DFT results

Formula; System; Method; Remark; Result
(100) facet of δ-Ni2Si (b < a < c setting), Ni-terminated, with adsorbed NH3; 1.05 nm² cell; r2SCAN+rVV10//rev-vdW-DF2; not checked against measurements; "mean adsorption energy per adsorbate (negative if bound) (1.0 per nm²) -1.37 eV; mean adsorption energy per adsorbate (negative if bound) (1.9 per nm²) -1.30 eV; mean adsorption energy per adsorbate (negative if bound) (2.9 per nm²) -1.19 eV; mean adsorption energy per adsorbate (negative if bound) (3.8 per nm²) -1.09 eV; mean adsorption energy per adsorbate (negative if bound) (4.8 per nm²) -0.93 eV; mean adsorption energy per adsorbate (negative if bound) (5.7 per nm²) -0.83 eV"
layer of adsorbed PF3 on Ni/Si-terminated NiSi(010) (lattice parameters b < a < c); 1.16 nm² cell; optB88-vdW//rev-vdW-DF2; "not checked against measurements; the surface itself rearranges"; "mean adsorption energy per adsorbate (negative if bound) (4.3 per nm²) -1.03 eV; mean adsorption energy per adsorbate (negative if bound) (5.2 per nm²) -0.97 eV"
an adlayer of CO on Rh(111); 1.01 nm² cell; r2SCAN+rVV10//rev-vdW-DF2; "the surface itself rearranges; a forced packing, past saturation; the slab's lower magnetic state isn't used"; mean adsorption energy per adsorbate (negative if bound) (16.9 per nm²) -1.26 eV
NO adsorbed on Al/Ni-terminated NiAl(110); 0.94 nm² cell; RPBE//rev-vdW-DF2; "not checked against measurements; at best metastable in rev-vdW-DF2"; mean adsorption energy per adsorbate (negative if bound) (12.8 per nm²) -0.77 eV